Calculated properties

[HSE06] monoclinic Hf₂Co₃Si₄ in P2₁/c, no. 14 (remark: doubtful: it includes the strain energy of another functional's geometry): formation energy = -0.62 eV/atom
[PBEsol] orthorhombic Sc₅Te₂ in Cmcm, no. 63, neutral missing Sc atom (V(Sc)) (site 2 of 5), Sc-rich case, periodic cell with 28 atoms (remark: doubtful: it relaxed to a cell whose proportions differ from the given one's by over 8%): formation energy = 0.67 eV
[HSE06] orthorhombic Ca₂Ni₂Zn in Immm, no. 71: density of states within about 0.4 eV of the Fermi level = 0.362 states/eV per atom
[r2SCAN] monoclinic Ni₂VPO₇ in Cm, no. 8, neutral missing O atom (Va(O)) (site 3 of 5), 33-atom host supercell, chemical potentials taken from the elemental phases: formation energy = 4.73 eV
[PBEsol] tetragonal VFe₆Ga in P4/mmm, no. 123 (remark: doubtful): density of states within about 0.4 eV of the Fermi level = 0.901 states/eV per atom, spin polarisation near the Fermi level = -4.60 %, largest spin moment on one atom = 2.400 μB
[HSE06] monoclinic CaMnCl₄ in P2/m, no. 10, sheet, 1L: calculated band gap = 5.14 eV
[PBEsol] monoclinic CaLa₅Au₆ in C2/m, no. 12, neutral missing Au atom (V(Au)) (next to 6 Au, 2 Ca and 6 La), 24-atom host supercell, chemical potentials taken from the elemental phases: formation energy = 1.73 eV
[HSE03] TiTaW4 in Cmmm, Hf substituting for Ti, 1 in 6: density of states within about 0.4 eV of the Fermi level = 0.618 states/eV per atom
[r²SCAN+rVV10] monoclinic In₂TaNbO₈ in P2, no. 3: electron effective mass = 1.25 m_e
[PBEsol+DMFT] ferroelectric LiNbO3 in R3c: largest lasting moment of a d shell in the paramagnet = 0.019 μB, largest instantaneous moment of a d shell = 1.359 μB
[PBEsol] orthorhombic Hf₂ZrTaSi₂ in Fmm2, no. 42, (110) slab, slab thickness = 8.9 Å: work function = 3.72 eV
[MS-B86bl] Pd3AuBi6Sb2 in R-3, (0001) surface, 4.0 Å film (remark: doubtful: it includes the strain energy of another functional's geometry): surface energy = 0.29 J/m2